HSE predicts that F₅Fr₂OV [I4mm] has a lattice constant a of 6.512 Å, a lattice constant c of 9.510 Å, a density of 5.006 g/cm³, a mean distance to the nearest neighbour of 2.116 Å and a shortest distance between two atoms of 1.591 Å.